DFT results

Crystal & Symmetry & Theory & Result & measured \\
\hline
KZnF$_3$ & P6$_3$/mmc, #194 & DFT-PBEsol & D$_{calc}$ 3.88 g/cm3 & KZnF3 (cubic perovskite, Pm-3m): density 4.024 g/cm³ (295 K, X-ray density) \\
CsAlF$_4$ & P4/mbm, #127 & r2SCAN+rVV10 & D$_{calc}$ 4.45 g/cm3; signed distance to the hull of all other phases (positive above) -12 meV/atom; cohesive energy per atom 5.04 eV atom⁻¹ & - \\
Ba2ZrSe4 & I4/mmm & vdW-DF3-opt2 & D$_{calc}$ 5.21 g/cm3; signed distance to the hull of all other phases (positive above) 54 meV/atom & - \\
Mg$_{12}$Be$_{12}$Al$_3$Si$_{22}$P$_{47}$ & P1, #1 & LAK & D$_{calc}$ 2.31 g/cm3; signed distance to the hull of all other phases (positive above) 101 meV/atom & - \\
NaNbO$_2$ & P6$_3$/mmc, #194 & DFT-r2SCAN & D$_{calc}$ 5.65 g/cm3; signed distance to the hull of all other phases (positive above) -90 meV/atom; cohesive energy per atom 5.76 eV atom⁻¹ & - \\
NaAc3CdO6 & R-3c & DFT-r2SCAN & D$_{calc}$ 8.94 g/cm3; signed distance to the hull of all other phases (positive above) 28 meV/atom; cohesive energy per atom 5.56 eV atom⁻¹ & - \\
TiTa$_2$Sn$_2$C$_2$ & P$\bar{3}$m1, #164 & DFT-r2SCAN & D$_{calc}$ 9.61 g/cm3; cohesive energy per atom 6.52 eV atom⁻¹; electronic DOS g(E$_F$) 0.471 per eV per atom & - \\
Bi$_4$Ti$_3$O$_{12}$ & P$\bar{1}$, #2 & DFT-PBEsol & D$_{calc}$ 7.97 g/cm3; signed distance to the hull of all other phases (positive above) 85 meV/atom & Bi4Ti3O12 (phase not stated): density 7.85 g/cm³ (298 K, orthorhombic crystals) \\
HfPt$_2$Zn & Pmmn, #59 & DFT-r2SCAN & D$_{calc}$ 16.49 g/cm3; signed distance to the hull of all other phases (positive above) -44 meV/atom; cohesive energy per atom 5.79 eV atom⁻¹; electronic DOS g(E$_F$) 0.30 per eV per atom & - \\
CoNi$_4$ & I4/m, #87 & DFT-r2SCAN & D$_{calc}$ 9.25 g/cm3; signed distance to the hull of all other phases (positive above) 18 meV/atom; cohesive energy per atom 4.66 eV atom⁻¹; electronic DOS g(E$_F$) 1.21 per eV per atom & - \\
Ta$_2$Ru$_4$SnGe & I4$_1$/amd, #141 & DFT-r2SCAN & D$_{calc}$ 12.98 g/cm3; signed distance to the hull of all other phases (positive above) 38 meV/atom; cohesive energy per atom 6.39 eV atom⁻¹; electronic DOS g(E$_F$) 0.33 per eV per atom & - \\
La$_6$As$_2$Te$_3$Se & C2/m, #12 & r2SCAN+rVV10 & D$_{calc}$ 6.39 g/cm3; signed distance to the hull of all other phases (positive above) 2 meV/atom; cohesive energy per atom 5.44 eV atom⁻¹; electronic DOS g(E$_F$) 0.42 per eV per atom & - \\
BaZrTeO$_6$ & P312, #149 & DFT-r2SCAN & D$_{calc}$ 5.15 g/cm3; signed distance to the hull of all other phases (positive above) 13 meV/atom; cohesive energy per atom 5.53 eV atom⁻¹ & - \\
α-Mn$_2$GeO$_4$ & - & r2SCAN+U & D$_{calc}$ 4.78 g/cm3; signed distance to the hull of all other phases (positive above) -23 meV/atom & density 4.79 g/cm³ (α, olivine type, X-ray density) \\
CeGaO3 & Pnma, orthorhombic & r2SCAN+U & D$_{calc}$ 7.31 g/cm3; signed distance to the hull of all other phases (positive above) -21 meV/atom & CeGaO3 (perovskite): density 7.333 g/cm³ (from unit-cell volume) \\
Ta$_4$AgSe$_2$ & I4/mmm, #139 & DFT-r2SCAN & D$_{calc}$ 12.78 g/cm3; signed distance to the hull of all other phases (positive above) 152 meV/atom; cohesive energy per atom 5.98 eV atom⁻¹; electronic DOS g(E$_F$) 0.43 per eV per atom & - \\